Relaxed structures from a DFT study of these cases:
- a 2-atom Fe cluster on α-cristobalite SiO2(101) with 4.9 single silanols per nm²
- a single Fe adatom on α-cristobalite SiO2(101) with 4.9 single silanols per nm²
- a 3-atom Fe cluster on α-cristobalite SiO2(101) with 4.9 single silanols per nm²
- a 4-atom Fe cluster on α-cristobalite SiO2(101) with 4.9 single silanols per nm²
- a 5-atom Fe cluster on α-cristobalite SiO2(101) with 4.9 single silanols per nm²
- a 6-atom Fe cluster on α-cristobalite SiO2(101) with 4.9 single silanols per nm²

They can include metastable forms and reference structures, such as a clean host or a free molecule. Learned potentials proposed many of the starting structures, and made any amorphous part.

A slab (Fe4H16O64Si32, net moment 14 μB), relaxed in r2SCAN+rVV10 with the first 40 atoms held:
116
Lattice="12.8567 0 0 -2.0524 12.6918 0 0 0 26.8" pbc="T T F"
H 7.08 2.814 2
H 3.353 5.987 2
H -0.375 9.16 2
H 8.755 12.333 2
H 1.73 0.184 2.474
H 10.859 3.357 2.474
H 7.132 6.53 2.474
H 3.405 9.703 2.474
O 5.86 1.102 3.332
O 2.133 4.275 3.332
O 11.262 7.448 3.332
O 7.535 10.621 3.332
Si 6.589 2.542 3.355
Si 2.862 5.715 3.355
Si -0.866 8.888 3.355
Si 8.264 12.061 3.355
Si 2.254 0.294 3.843
O 9.267 0.518 3.774
Si 11.383 3.467 3.843
O 5.539 3.691 3.774
Si 7.656 6.64 3.843
O 1.812 6.864 3.774
Si 3.929 9.813 3.843
O 10.941 10.037 3.774
O 0 2.816 3.898
O 9.129 5.989 3.898
O 5.402 9.162 3.898
O 1.675 12.335 3.898
Si 5.232 0.017 4.345
O 2.383 1.84 4.29
Si 1.505 3.19 4.345
O 11.512 5.013 4.29
Si 10.634 6.363 4.345
O 7.785 8.186 4.29
Si 6.907 9.536 4.345
O 4.058 11.359 4.29
O 7.806 2.578 4.414
O 4.078 5.75 4.414
O 0.351 8.923 4.414
O 9.48 12.096 4.414
Si 5.374 4.889 4.849
Si 1.652 8.066 4.844
Si 10.78 11.24 4.85
Si 9.107 1.72 4.856
O 10.408 2.677 4.862
O 6.678 5.846 4.866
O 2.954 9.021 4.866
O -0.772 12.192 4.865
O 5.258 0.641 5.831
O 1.538 3.848 5.819
O 10.639 7.001 5.829
O 6.908 10.169 5.832
O 5.159 4.292 6.333
O 1.463 7.464 6.33
O 10.591 10.665 6.348
O 8.943 1.152 6.359
O 0.178 2.112 7.213
Si 4.656 0.403 7.306
Si 0.914 3.549 7.271
O 9.249 5.329 7.306
Si 10.023 6.743 7.294
O 5.547 8.513 7.336
Si 6.293 9.949 7.306
O 1.85 11.666 7.342
O 3.616 1.594 7.642
O -0.151 4.705 7.657
O 9.013 7.946 7.68
O 5.281 11.145 7.678
Si 5.707 4.469 7.845
Si 2.004 7.647 7.842
Si 9.469 1.354 7.882
Si -1.701 10.85 7.856
O 7.173 3.818 7.989
O 3.471 6.999 8.03
O -0.241 10.19 8.009
O 10.949 0.734 8.073
O 5.857 6.035 8.216
O 2.131 9.199 8.245
O 9.583 2.917 8.274
O -1.576 12.405 8.265
O 5.843 0.472 8.397
Si 12.492 1.089 8.356
O 2.083 3.6 8.385
Si 8.678 4.252 8.384
O 11.231 6.765 8.371
Si 5.001 7.393 8.363
O 7.506 9.976 8.38
Si 1.287 10.572 8.394
Si -0.319 5.897 8.731
Si 8.825 9.14 8.749
Si 3.394 2.734 8.771
O 4.677 3.717 8.841
O 0.981 6.84 8.799
O 10.123 10.077 8.838
Si 5.101 12.302 8.814
O 8.452 0.566 8.851
O -0.163 1.793 9.812
O 8.653 4.882 9.873
O 5.229 8.022 9.852
O 1.49 11.204 9.876
H 0.715 1.698 10.205
O 3.027 2.065 10.206
O -0.61 5.254 10.222
H 9.452 5.199 10.313
O 8.58 8.501 10.262
O 4.917 11.684 10.294
H -0.307 4.351 10.389
H 7.66 8.243 10.43
H 3.538 1.304 10.499
H 4.064 11.282 10.488
H 4.734 7.647 10.586
H 1.164 10.619 10.604
Fe 10.069 7.939 11.661
Fe -0.829 9.192 11.688
Fe -0.856 6.753 11.862
Fe 1.086 8.016 11.969

A slab (Fe4H16O64Si32, net moment 14 μB), relaxed in r2SCAN+rVV10 with the first 40 atoms held:
116
Lattice="12.8567 0 0 -2.0524 12.6918 0 0 0 26.8" pbc="T T F"
H 7.08 2.814 2
H 3.353 5.987 2
H -0.375 9.16 2
H 8.755 12.333 2
H 1.73 0.184 2.474
H 10.859 3.357 2.474
H 7.132 6.53 2.474
H 3.405 9.703 2.474
O 5.86 1.102 3.332
O 2.133 4.275 3.332
O 11.262 7.448 3.332
O 7.535 10.621 3.332
Si 6.589 2.542 3.355
Si 2.862 5.715 3.355
Si -0.866 8.888 3.355
Si 8.264 12.061 3.355
Si 2.254 0.294 3.843
O 9.267 0.518 3.774
Si 11.383 3.467 3.843
O 5.539 3.691 3.774
Si 7.656 6.64 3.843
O 1.812 6.864 3.774
Si 3.929 9.813 3.843
O 10.941 10.037 3.774
O 0 2.816 3.898
O 9.129 5.989 3.898
O 5.402 9.162 3.898
O 1.675 12.335 3.898
Si 5.232 0.017 4.345
O 2.383 1.84 4.29
Si 1.505 3.19 4.345
O 11.512 5.013 4.29
Si 10.634 6.363 4.345
O 7.785 8.186 4.29
Si 6.907 9.536 4.345
O 4.058 11.359 4.29
O 7.806 2.578 4.414
O 4.078 5.75 4.414
O 0.351 8.923 4.414
O 9.48 12.096 4.414
Si 1.65 8.065 4.846
Si 10.782 11.237 4.846
Si 9.106 1.72 4.853
O 10.409 2.675 4.865
Si 5.375 4.89 4.854
O 6.68 5.845 4.866
O 2.954 9.019 4.865
O -0.778 12.199 4.865
O 5.275 0.671 5.819
O 1.515 3.834 5.825
O 10.65 6.99 5.838
O 6.911 10.171 5.828
O 5.161 4.31 6.347
O 1.438 7.478 6.331
O 10.62 10.623 6.331
O 8.933 1.149 6.353
O 1.8 11.683 7.222
Si 4.63 0.408 7.27
O 0.121 2.212 7.335
Si 0.903 3.631 7.298
O 9.233 5.341 7.3
Si 10.038 6.743 7.309
O 5.58 8.489 7.345
Si 6.302 9.934 7.302
O 3.6 1.604 7.619
O -0.103 4.834 7.66
O 9.024 7.946 7.693
O 5.278 11.122 7.669
Si 2.013 7.689 7.829
Si -1.687 10.846 7.838
Si 9.435 1.338 7.882
Si 5.704 4.482 7.864
O 7.175 3.833 8
O 3.463 7.003 7.967
O 10.916 0.711 8.075
O -0.222 10.223 8.07
O 2.188 9.254 8.181
O -1.574 12.425 8.154
Si 12.457 1.065 8.339
O 9.568 2.898 8.29
O 5.844 6.038 8.27
Si 1.323 10.607 8.341
O 5.786 0.415 8.397
O 2.1 3.648 8.382
Si 8.691 4.252 8.369
O 11.209 6.77 8.422
Si 4.973 7.398 8.384
O 7.522 9.997 8.365
Si 8.833 9.153 8.748
O 8.393 0.567 8.836
Si 3.386 2.741 8.752
Si -0.293 5.974 8.802
O 0.976 6.974 8.841
O 10.134 10.095 8.825
Si 5.061 12.27 8.803
O 4.69 3.69 8.851
O 8.827 4.944 9.836
O 1.523 11.248 9.821
O -0.193 1.589 9.901
O 4.94 7.975 9.894
H 0.73 1.764 10.165
O 2.957 2.05 10.167
O 8.51 8.532 10.249
H 2.398 11.151 10.219
O -0.505 5.317 10.268
H 5.741 8.298 10.318
O 4.735 11.638 10.255
H 3.41 1.246 10.44
H 8.938 7.698 10.491
H 9.139 4.397 10.561
H 5.487 11.296 10.786
H 0.237 5.332 10.874
Fe 11.407 0.867 11.451
Fe 7.965 10.055 11.732
Fe 7.559 12.268 12.1
Fe 9.713 11.461 12.437

A slab (Fe4H16O64Si32, net moment 14 μB), relaxed in r2SCAN+rVV10 with the first 40 atoms held:
116
Lattice="12.8567 0 0 -2.0524 12.6918 0 0 0 26.8" pbc="T T F"
H 7.08 2.814 2
H 3.353 5.987 2
H -0.375 9.16 2
H 8.755 12.333 2
H 1.73 0.184 2.474
H 10.859 3.357 2.474
H 7.132 6.53 2.474
H 3.405 9.703 2.474
O 5.86 1.102 3.332
O 2.133 4.275 3.332
O 11.262 7.448 3.332
O 7.535 10.621 3.332
Si 6.589 2.542 3.355
Si 2.862 5.715 3.355
Si -0.866 8.888 3.355
Si 8.264 12.061 3.355
Si 2.254 0.294 3.843
O 9.267 0.518 3.774
Si 11.383 3.467 3.843
O 5.539 3.691 3.774
Si 7.656 6.64 3.843
O 1.812 6.864 3.774
Si 3.929 9.813 3.843
O 10.941 10.037 3.774
O 0 2.816 3.898
O 9.129 5.989 3.898
O 5.402 9.162 3.898
O 1.675 12.335 3.898
Si 5.232 0.017 4.345
O 2.383 1.84 4.29
Si 1.505 3.19 4.345
O 11.512 5.013 4.29
Si 10.634 6.363 4.345
O 7.785 8.186 4.29
Si 6.907 9.536 4.345
O 4.058 11.359 4.29
O 7.806 2.578 4.414
O 4.078 5.75 4.414
O 0.351 8.923 4.414
O 9.48 12.096 4.414
Si 5.38 4.893 4.85
Si 1.652 8.062 4.847
Si 9.102 1.716 4.853
O 10.407 2.67 4.867
O 6.68 5.851 4.865
O 2.948 9.027 4.866
Si 10.78 11.237 4.856
O -0.773 12.193 4.866
O 5.248 0.68 5.817
O 1.509 3.817 5.836
O 10.634 7.011 5.825
O 6.935 10.213 5.805
O 8.879 1.116 6.336
O 5.202 4.316 6.347
O 1.488 7.447 6.331
O 10.617 10.654 6.359
O 5.489 8.561 7.226
Si 4.597 0.506 7.275
O 0.073 2.216 7.344
Si 0.868 3.623 7.306
O 9.262 5.368 7.333
Si 10.019 6.798 7.304
Si 6.274 9.975 7.25
O 1.733 11.791 7.294
O 3.612 1.73 7.618
O -0.116 4.859 7.639
O 5.244 11.176 7.587
O 8.999 8.005 7.651
Si 2.005 7.709 7.843
Si 9.412 1.321 7.853
Si 5.736 4.564 7.858
Si -1.759 10.894 7.888
O 10.871 0.659 8.025
O 7.185 3.905 8.086
O 3.469 7.098 8.115
O 2.14 9.305 8.096
O -0.281 10.27 8.15
O 9.565 2.887 8.196
O 5.882 6.137 8.187
O -1.627 12.46 8.234
Si 1.271 10.634 8.31
O 5.772 0.499 8.385
Si 12.379 1.106 8.395
O 2.046 3.645 8.416
Si 8.732 4.258 8.395
O 11.221 6.86 8.383
Si 5.018 7.489 8.353
O 7.446 10.008 8.359
Si 5.024 12.299 8.731
O 8.37 0.565 8.847
Si 3.405 2.854 8.775
O 4.674 3.851 8.85
Si -0.32 5.998 8.777
O 0.948 7.013 8.844
Si 8.755 9.15 8.777
O 10.059 10.122 8.865
O 5.24 8.143 9.826
O 12.394 1.661 9.911
O 8.887 4.803 9.912
O 1.58 11.169 9.862
H 2.529 11.309 10.06
O 4.588 11.575 10.133
O 3.161 2.161 10.223
O -0.543 5.241 10.191
H 6.134 8.08 10.192
O 8.358 8.535 10.219
H 0.337 2.047 10.279
H 9.777 4.816 10.283
H 5.047 10.768 10.389
H 3.893 2.142 10.843
H 9.079 8.296 10.848
H -0.524 5.823 10.984
Fe 0.473 10.474 11.469
Fe 11.178 9.645 11.67
Fe 0.259 8.237 12.029
Fe 10.972 7.484 12.298

A slab (Fe4H16O64Si32, net moment 12 μB), relaxed in r2SCAN+rVV10 with the first 40 atoms held:
116
Lattice="12.8567 0 0 -2.0524 12.6918 0 0 0 26.8" pbc="T T F"
H 7.08 2.814 2
H 3.353 5.987 2
H -0.375 9.16 2
H 8.755 12.333 2
H 1.73 0.184 2.474
H 10.859 3.357 2.474
H 7.132 6.53 2.474
H 3.405 9.703 2.474
O 5.86 1.102 3.332
O 2.133 4.275 3.332
O 11.262 7.448 3.332
O 7.535 10.621 3.332
Si 6.589 2.542 3.355
Si 2.862 5.715 3.355
Si -0.866 8.888 3.355
Si 8.264 12.061 3.355
Si 2.254 0.294 3.843
O 9.267 0.518 3.774
Si 11.383 3.467 3.843
O 5.539 3.691 3.774
Si 7.656 6.64 3.843
O 1.812 6.864 3.774
Si 3.929 9.813 3.843
O 10.941 10.037 3.774
O 0 2.816 3.898
O 9.129 5.989 3.898
O 5.402 9.162 3.898
O 1.675 12.335 3.898
Si 5.232 0.017 4.345
O 2.383 1.84 4.29
Si 1.505 3.19 4.345
O 11.512 5.013 4.29
Si 10.634 6.363 4.345
O 7.785 8.186 4.29
Si 6.907 9.536 4.345
O 4.058 11.359 4.29
O 7.806 2.578 4.414
O 4.078 5.75 4.414
O 0.351 8.923 4.414
O 9.48 12.096 4.414
Si 5.376 4.892 4.833
Si 1.652 8.069 4.84
Si 9.104 1.72 4.856
O 10.409 2.672 4.864
O 6.678 5.849 4.867
O 2.957 9.02 4.866
Si 10.78 11.237 4.858
O -0.774 12.192 4.864
O 5.249 0.67 5.825
O 1.525 3.817 5.834
O 10.686 6.965 5.848
O 6.909 10.142 5.842
O 5.146 4.252 6.287
O 1.46 7.487 6.33
O 8.911 1.163 6.36
O 10.6 10.662 6.359
O 0.128 2.09 7.234
O 1.865 11.597 7.204
Si 4.637 0.349 7.28
Si 0.898 3.509 7.285
O 9.294 5.283 7.293
Si 10.071 6.696 7.318
Si 6.362 9.931 7.342
O 5.624 8.497 7.457
O 3.553 1.464 7.719
O -0.114 4.702 7.692
O 9.066 7.906 7.68
O 5.328 11.114 7.704
Si 5.743 4.409 7.776
Si 2.038 7.666 7.827
Si 9.448 1.345 7.881
O 7.205 3.747 7.88
O 3.504 7.007 7.944
Si -1.707 10.825 7.879
O 10.906 0.673 8.035
O -0.222 10.21 8.026
O 5.901 5.976 8.129
O 9.593 2.894 8.314
O 2.183 9.213 8.253
Si 1.316 10.573 8.338
O -1.61 12.383 8.297
O 5.81 0.392 8.39
Si 12.435 1.055 8.363
O 2.073 3.488 8.396
Si 8.675 4.229 8.358
Si 5.026 7.304 8.358
O 7.595 9.999 8.38
O 11.238 6.674 8.451
O 4.727 3.615 8.732
Si 3.419 2.692 8.764
Si -0.248 5.887 8.784
O 0.999 6.904 8.793
Si 8.851 9.066 8.793
Si 5.093 12.28 8.807
O 8.42 0.573 8.862
O 10.166 10.005 8.865
O 12.523 1.752 9.828
O 8.681 4.956 9.805
O 1.481 11.261 9.803
O 5.094 7.692 9.968
O 8.43 8.415 10.22
H 0.513 1.776 10.285
O 3.264 2.105 10.307
O -0.164 5.305 10.315
H 5.995 7.798 10.316
H 2.301 11.078 10.274
O 4.756 11.661 10.271
H 7.937 4.798 10.421
H 3.714 1.268 10.486
H 8.859 7.6 10.5
H -0.673 4.52 10.55
H 5.479 11.399 10.845
Fe 2.07 5.411 11.09
Fe 4.233 6.177 11.271
Fe 3.669 3.901 11.509
Fe 5.693 4.711 12.219

A slab (Fe4H16O64Si32, net moment 12 μB), relaxed in r2SCAN+rVV10 with the first 40 atoms held:
116
Lattice="12.8567 0 0 -2.0524 12.6918 0 0 0 26.8" pbc="T T F"
H 7.08 2.814 2
H 3.353 5.987 2
H -0.375 9.16 2
H 8.755 12.333 2
H 1.73 0.184 2.474
H 10.859 3.357 2.474
H 7.132 6.53 2.474
H 3.405 9.703 2.474
O 5.86 1.102 3.332
O 2.133 4.275 3.332
O 11.262 7.448 3.332
O 7.535 10.621 3.332
Si 6.589 2.542 3.355
Si 2.862 5.715 3.355
Si -0.866 8.888 3.355
Si 8.264 12.061 3.355
Si 2.254 0.294 3.843
O 9.267 0.518 3.774
Si 11.383 3.467 3.843
O 5.539 3.691 3.774
Si 7.656 6.64 3.843
O 1.812 6.864 3.774
Si 3.929 9.813 3.843
O 10.941 10.037 3.774
O 0 2.816 3.898
O 9.129 5.989 3.898
O 5.402 9.162 3.898
O 1.675 12.335 3.898
Si 5.232 0.017 4.345
O 2.383 1.84 4.29
Si 1.505 3.19 4.345
O 11.512 5.013 4.29
Si 10.634 6.363 4.345
O 7.785 8.186 4.29
Si 6.907 9.536 4.345
O 4.058 11.359 4.29
O 7.806 2.578 4.414
O 4.078 5.75 4.414
O 0.351 8.923 4.414
O 9.48 12.096 4.414
Si 9.104 1.72 4.843
Si 5.379 4.89 4.848
Si 1.655 8.067 4.85
Si 10.771 11.237 4.849
O 10.409 2.672 4.863
O 6.677 5.85 4.864
O 2.952 9.028 4.862
O -0.774 12.184 4.866
O 5.309 0.634 5.833
O 10.683 7.007 5.821
O 6.903 10.191 5.82
O 1.488 3.792 5.85
O 8.887 1.135 6.323
O 5.196 4.287 6.336
O 10.511 10.663 6.337
O 1.518 7.492 6.352
O 9.259 5.301 7.203
O 1.709 11.752 7.246
Si 4.657 0.416 7.284
Si 0.91 3.564 7.345
Si 10.031 6.72 7.263
O 5.529 8.535 7.298
Si 6.292 9.968 7.292
O 0.158 2.131 7.392
O 3.672 1.656 7.582
O 8.987 7.904 7.607
O -0.109 4.755 7.737
O 5.277 11.143 7.697
Si 9.426 1.324 7.833
Si 5.737 4.494 7.847
Si 1.99 7.732 7.884
O -0.327 10.167 7.931
Si 11.047 10.804 7.853
O 10.882 0.637 7.977
O 7.207 3.87 8.05
O 9.615 2.887 8.21
O 5.86 6.071 8.176
O 3.462 7.121 8.159
O 2.089 9.317 8.213
Si 8.751 4.243 8.326
Si 1.171 10.631 8.263
O -1.668 12.346 8.312
Si 12.391 1.033 8.399
O 2.131 3.61 8.407
O 11.178 6.727 8.396
Si 5.023 7.427 8.351
O 7.5 9.961 8.362
O 5.76 0.347 8.453
Si 3.451 2.747 8.749
Si 8.763 9.038 8.738
O 8.374 0.626 8.819
Si -0.318 5.95 8.815
O 0.923 6.979 8.813
O 10.074 9.98 8.849
O 4.71 3.758 8.852
Si 5.087 12.271 8.867
O 8.927 4.918 9.799
O 1.259 11.25 9.803
O 12.493 1.678 9.882
O 5.327 7.976 9.886
H 1.225 12.211 9.936
O 3.269 1.859 10.103
H 6.268 8.114 10.118
O 8.322 8.325 10.14
H 9.775 4.786 10.237
O -0.529 5.352 10.305
H 8.746 7.491 10.37
O 5.077 11.698 10.354
H 12.122 1.196 10.623
H 4.401 11.08 10.747
H 2.988 2.289 10.913
H 0.002 5.76 11.003
Fe 3.966 8.67 11.217
Fe 2.178 10.107 11.218
Fe 1.994 8.011 12.2
Fe 3.36 9.745 13.096

A slab (Fe4H16O64Si32, net moment 12 μB), relaxed in r2SCAN+rVV10 with the first 40 atoms held:
116
Lattice="12.8567 0 0 -2.0524 12.6918 0 0 0 26.8" pbc="T T F"
H 7.08 2.814 2
H 3.353 5.987 2
H -0.375 9.16 2
H 8.755 12.333 2
H 1.73 0.184 2.474
H 10.859 3.357 2.474
H 7.132 6.53 2.474
H 3.405 9.703 2.474
O 5.86 1.102 3.332
O 2.133 4.275 3.332
O 11.262 7.448 3.332
O 7.535 10.621 3.332
Si 6.589 2.542 3.355
Si 2.862 5.715 3.355
Si -0.866 8.888 3.355
Si 8.264 12.061 3.355
Si 2.254 0.294 3.843
O 9.267 0.518 3.774
Si 11.383 3.467 3.843
O 5.539 3.691 3.774
Si 7.656 6.64 3.843
O 1.812 6.864 3.774
Si 3.929 9.813 3.843
O 10.941 10.037 3.774
O 0 2.816 3.898
O 9.129 5.989 3.898
O 5.402 9.162 3.898
O 1.675 12.335 3.898
Si 5.232 0.017 4.345
O 2.383 1.84 4.29
Si 1.505 3.19 4.345
O 11.512 5.013 4.29
Si 10.634 6.363 4.345
O 7.785 8.186 4.29
Si 6.907 9.536 4.345
O 4.058 11.359 4.29
O 7.806 2.578 4.414
O 4.078 5.75 4.414
O 0.351 8.923 4.414
O 9.48 12.096 4.414
Si 9.101 1.716 4.848
Si 5.379 4.892 4.849
O 10.404 2.673 4.865
O 6.68 5.849 4.865
Si 1.649 8.068 4.85
O 2.957 9.015 4.864
Si 10.781 11.24 4.856
O -0.773 12.195 4.86
O 5.305 0.681 5.807
O 1.503 3.807 5.84
O 10.632 7.011 5.822
O 6.926 10.141 5.84
O 8.875 1.112 6.325
O 5.199 4.303 6.342
O 1.442 7.518 6.356
O 10.614 10.687 6.362
Si 4.661 0.373 7.242
O 1.877 11.624 7.171
Si 0.917 3.561 7.323
O 9.293 5.348 7.336
Si 10.027 6.788 7.296
Si 6.342 9.913 7.323
O 0.111 2.17 7.37
O 5.599 8.48 7.395
O 3.59 1.528 7.59
O -0.06 4.789 7.719
O 9.007 7.973 7.677
O 5.298 11.099 7.661
Si 9.442 1.282 7.831
Si 5.739 4.461 7.859
Si 2.011 7.702 7.861
Si -1.711 10.894 7.882
O 10.9 0.619 7.954
O 7.221 3.849 8.037
O 3.465 7.025 7.982
O -0.227 10.276 8.052
O 9.595 2.85 8.199
O 5.824 6.009 8.3
O 2.153 9.255 8.287
Si 1.313 10.633 8.328
O -1.601 12.447 8.303
O 5.812 0.42 8.373
Si 12.379 1.081 8.43
O 2.144 3.55 8.381
Si 8.759 4.216 8.352
O 11.25 6.83 8.351
Si 4.982 7.384 8.407
O 7.531 9.992 8.41
Si 3.45 2.676 8.719
O 8.408 0.546 8.837
O 4.748 3.613 8.814
Si -0.297 5.998 8.756
Si 8.847 9.132 8.813
Si 5.073 12.257 8.77
O 0.988 6.948 8.863
O 10.144 10.084 8.851
O 9.017 4.835 9.845
O 1.495 11.402 9.762
O 12.277 1.657 9.922
O 5.112 8.004 9.907
H 3.19 0.882 10.085
O 3.263 1.851 10.148
H 2.372 11.338 10.165
O 4.692 11.611 10.213
O -0.623 5.397 10.266
O 8.682 8.509 10.294
H 0.112 2.156 10.426
H 11.29 5.235 10.425
H 7.855 8.061 10.489
H 5.223 10.879 10.54
H 8.677 4.337 10.593
H 4.683 7.488 10.609
Fe 0.744 4.491 11.459
Fe 2.359 2.937 11.595
Fe 2.915 5.16 11.992
Fe 1.568 3.922 13.475

A slab (Fe4H16O64Si32, net moment 14 μB), relaxed in r2SCAN+rVV10 with the first 40 atoms held:
116
Lattice="12.8567 0 0 -2.0524 12.6918 0 0 0 26.8" pbc="T T F"
H 7.08 2.814 2
H 3.353 5.987 2
H -0.375 9.16 2
H 8.755 12.333 2
H 1.73 0.184 2.474
H 10.859 3.357 2.474
H 7.132 6.53 2.474
H 3.405 9.703 2.474
O 5.86 1.102 3.332
O 2.133 4.275 3.332
O 11.262 7.448 3.332
O 7.535 10.621 3.332
Si 6.589 2.542 3.355
Si 2.862 5.715 3.355
Si -0.866 8.888 3.355
Si 8.264 12.061 3.355
Si 2.254 0.294 3.843
O 9.267 0.518 3.774
Si 11.383 3.467 3.843
O 5.539 3.691 3.774
Si 7.656 6.64 3.843
O 1.812 6.864 3.774
Si 3.929 9.813 3.843
O 10.941 10.037 3.774
O 0 2.816 3.898
O 9.129 5.989 3.898
O 5.402 9.162 3.898
O 1.675 12.335 3.898
Si 5.232 0.017 4.345
O 2.383 1.84 4.29
Si 1.505 3.19 4.345
O 11.512 5.013 4.29
Si 10.634 6.363 4.345
O 7.785 8.186 4.29
Si 6.907 9.536 4.345
O 4.058 11.359 4.29
O 7.806 2.578 4.414
O 4.078 5.75 4.414
O 0.351 8.923 4.414
O 9.48 12.096 4.414
Si 5.375 4.889 4.85
Si 1.652 8.066 4.844
Si 10.78 11.24 4.849
Si 9.107 1.72 4.856
O 10.408 2.678 4.862
O 6.678 5.846 4.866
O 2.954 9.021 4.866
O -0.773 12.192 4.864
O 5.259 0.642 5.83
O 1.537 3.847 5.819
O 10.638 7.001 5.828
O 6.908 10.17 5.831
O 5.16 4.292 6.333
O 1.464 7.464 6.329
O 10.589 10.665 6.347
O 8.945 1.153 6.359
O 0.175 2.115 7.216
Si 4.654 0.404 7.303
Si 0.912 3.551 7.271
O 9.25 5.331 7.308
Si 10.023 6.745 7.294
O 5.548 8.513 7.335
Si 6.293 9.95 7.306
O 1.846 11.668 7.339
O 3.615 1.595 7.637
O -0.149 4.709 7.66
O 9.013 7.947 7.68
O 5.281 11.144 7.677
Si 5.706 4.47 7.846
Si 2.003 7.65 7.841
Si 9.468 1.356 7.883
Si -1.704 10.851 7.855
O 7.172 3.822 7.994
O 3.469 7.004 8.035
O -0.244 10.191 8.008
O 10.946 0.737 8.081
O 5.853 6.036 8.219
O 2.129 9.202 8.242
O 9.58 2.918 8.276
O -1.578 12.406 8.262
O 5.839 0.47 8.395
Si 12.491 1.091 8.358
O 2.082 3.6 8.385
Si 8.677 4.254 8.386
O 11.231 6.767 8.37
Si 5 7.396 8.363
O 7.506 9.977 8.379
Si 1.284 10.574 8.39
Si -0.32 5.901 8.733
Si 8.825 9.141 8.749
O 8.449 0.567 8.85
Si 3.393 2.733 8.767
O 4.675 3.717 8.84
O 0.981 6.845 8.801
O 10.121 10.079 8.838
Si 5.099 12.302 8.812
O -0.158 1.791 9.815
O 8.656 4.885 9.874
O 5.233 8.026 9.851
O 1.486 11.207 9.873
H 0.727 1.706 10.197
O 3.025 2.057 10.2
O -0.612 5.259 10.223
H 9.456 5.203 10.312
O 8.572 8.5 10.262
O 4.911 11.684 10.291
H -0.307 4.358 10.393
H 7.65 8.243 10.422
H 3.519 1.278 10.476
H 4.053 11.295 10.485
H 4.725 7.667 10.584
H 1.154 10.621 10.596
Fe -0.871 9.189 11.643
Fe 10.038 7.929 11.665
Fe -0.879 6.759 11.87
Fe 1.056 8.026 11.934

A slab (Fe4H16O64Si32, net moment 14 μB), relaxed in r2SCAN+rVV10 with the first 40 atoms held:
116
Lattice="12.8567 0 0 -2.0524 12.6918 0 0 0 26.8" pbc="T T F"
H 7.08 2.814 2
H 3.353 5.987 2
H -0.375 9.16 2
H 8.755 12.333 2
H 1.73 0.184 2.474
H 10.859 3.357 2.474
H 7.132 6.53 2.474
H 3.405 9.703 2.474
O 5.86 1.102 3.332
O 2.133 4.275 3.332
O 11.262 7.448 3.332
O 7.535 10.621 3.332
Si 6.589 2.542 3.355
Si 2.862 5.715 3.355
Si -0.866 8.888 3.355
Si 8.264 12.061 3.355
Si 2.254 0.294 3.843
O 9.267 0.518 3.774
Si 11.383 3.467 3.843
O 5.539 3.691 3.774
Si 7.656 6.64 3.843
O 1.812 6.864 3.774
Si 3.929 9.813 3.843
O 10.941 10.037 3.774
O 0 2.816 3.898
O 9.129 5.989 3.898
O 5.402 9.162 3.898
O 1.675 12.335 3.898
Si 5.232 0.017 4.345
O 2.383 1.84 4.29
Si 1.505 3.19 4.345
O 11.512 5.013 4.29
Si 10.634 6.363 4.345
O 7.785 8.186 4.29
Si 6.907 9.536 4.345
O 4.058 11.359 4.29
O 7.806 2.578 4.414
O 4.078 5.75 4.414
O 0.351 8.923 4.414
O 9.48 12.096 4.414
Si 1.65 8.066 4.845
Si 10.783 11.238 4.845
Si 9.106 1.72 4.852
O 10.409 2.675 4.864
Si 5.375 4.89 4.855
O 6.68 5.845 4.865
O 2.954 9.018 4.865
O -0.778 12.2 4.864
O 5.277 0.669 5.819
O 1.518 3.835 5.824
O 10.643 6.986 5.84
O 6.909 10.171 5.827
O 5.163 4.311 6.347
O 1.435 7.48 6.33
O 10.623 10.628 6.333
O 8.933 1.145 6.35
O 1.811 11.669 7.216
Si 4.635 0.398 7.269
O 0.129 2.2 7.32
Si 0.906 3.622 7.295
O 9.234 5.337 7.31
Si 10.04 6.737 7.316
O 5.596 8.478 7.349
Si 6.305 9.929 7.301
O 3.598 1.588 7.618
O -0.104 4.819 7.663
O 9.028 7.938 7.713
O 5.272 11.107 7.672
Si 2.016 7.68 7.827
Si -1.681 10.845 7.839
Si 9.438 1.329 7.878
Si 5.704 4.474 7.867
O 7.175 3.827 8.001
O 3.469 6.998 7.951
O 10.922 0.704 8.062
O -0.217 10.221 8.067
O 2.187 9.242 8.19
O -1.567 12.422 8.165
Si 12.46 1.062 8.331
O 9.568 2.888 8.285
O 5.839 6.028 8.283
Si 1.329 10.6 8.34
O 5.789 0.406 8.397
O 2.102 3.636 8.38
Si 8.691 4.242 8.374
O 11.218 6.763 8.42
Si 4.974 7.392 8.385
O 7.53 10.001 8.357
O 8.399 0.553 8.828
Si 3.385 2.725 8.751
O 4.689 3.674 8.848
Si -0.289 5.962 8.803
O 0.986 6.955 8.837
Si 8.836 9.156 8.752
O 10.142 10.091 8.825
Si 5.064 12.26 8.803
O 8.828 4.921 9.845
O 1.526 11.25 9.817
O -0.192 1.608 9.887
O 4.923 7.973 9.892
H 0.735 1.745 10.159
O 2.955 2.03 10.163
H 2.4 11.153 10.219
O -0.505 5.313 10.271
H 5.694 8.381 10.296
O 8.499 8.565 10.264
O 4.745 11.633 10.259
H 3.392 1.211 10.418
H 8.954 7.761 10.547
H 9.136 4.365 10.565
H 5.51 11.323 10.798
H 0.249 5.288 10.863
Fe 11.385 0.989 11.435
Fe 7.932 10.111 11.699
Fe 7.567 12.338 12.045
Fe 9.71 11.525 12.298
